1. single interstitial Cu atom in a-HfO2, midgap Fermi level: DD-PBE0 on r²SCAN geometries (remark: not checked against measurements; a learned potential made the glass) most stable charge state 1 e
2. interstitial Ba atom in organosilicate glass (SiCOH) with CH3:Si = 1:1, midgap Fermi level: r²SCAN+rVV10 on r²SCAN geometries (remark: not checked against measurements; the glass is a bond-switching model) most stable charge state 2 e
3. single interstitial Ca atom in a-Ta2O5, midgap Fermi level: DD-PBE0 on r²SCAN geometries (remark: not checked against measurements; a learned potential made the glass) most stable charge state 2 e
4. cubic Si (Fd-3m, cubic), 30° Shockley partial dislocation with an Al interstitial, Burgers vector 1/6⟨112⟩, line along ⟨110⟩, glide plane (111), core structure: glide set, with its core atoms paired along the line, one defect per 15.4 Å of line: HSE06 on r²SCAN geometries (remark: not checked against measurements) most stable charge state (at the core, Fermi level at mid-gap) 1 e, most stable charge state (in the bulk, Fermi level at mid-gap) 1 e, transition level above the bulk valence band (+1/0, at the core) 0.92 eV, transition level above the bulk valence band (+2/+1, in the bulk) 0.22 eV
5. amorphous SiO2 with one OH group to six Si, containing one interstitial Zn atom, midgap Fermi level: DD-PBE0 on r²SCAN geometries (remark: not checked against measurements; the glass is a bond-switching model; no lower charge was tried) most stable charge state 2 e
6. an extra Na atom in amorphous Ta3N5, Fermi level at mid-gap: HSE06 on r²SCAN geometries (remark: not checked against measurements; a learned potential made the glass) most stable charge state 1 e
7. hexagonal CSi (P6_3mc, hexagonal), vacancy on the C sublattice at the Si core of the 90° Shockley partial in the basal plane, 4H polytype, Burgers vector 1/3⟨1-100⟩, line along ⟨11-20⟩, glide plane (0001), core structure: glide set, with the double-period reconstruction, one defect per 12.3 Å of line: HSE06 on r²SCAN geometries (remark: not checked against measurements) most stable charge state (at the core, Fermi level at mid-gap) 0.00 e, most stable charge state (in the bulk, Fermi level at mid-gap) 2 e, transition level above the bulk valence band (+2/+1, at the core) 1.07 eV, transition level above the bulk valence band (+1/0, at the core) 1.18 eV, transition level above the bulk valence band (0/-1, at the core) 2.33 eV, transition level above the bulk valence band (-1/-2, at the core) 2.69 eV
8. interstitial K in organosilicate glass (SiCOH) with a CH3/Si ratio of 2/3, midgap Fermi level: HSE06 on r²SCAN geometries (remark: not checked against measurements; the glass is a bond-switching model) most stable charge state 1 e
9. interstitial Na solute atom in hydrogenated amorphous silicon carbonitride SiCN:H (39% H), midgap Fermi level: PBEsol on r²SCAN geometries (remark: not checked against measurements; the glass is a bond-switching model) most stable charge state 1 e
10. interstitial In in H-free amorphous SiOC at 9% C, midgap Fermi level: DD-PBE0 on r²SCAN geometries (remark: not checked against measurements; the glass is a bond-switching model) most stable charge state 1 e
11. single interstitial Cu atom in a-TiO2, midgap Fermi level: r²SCAN+rVV10 on r²SCAN geometries (remark: not checked against measurements; a learned potential made the glass) most stable charge state 2 e
12. single interstitial Sb atom in a-Si2N2O, midgap Fermi level: PBEsol on r²SCAN geometries (remark: not checked against measurements; a learned potential made the glass; the guest binds to a flaw of the glass in some cells; this method may prefer other sites) most stable charge state 1 e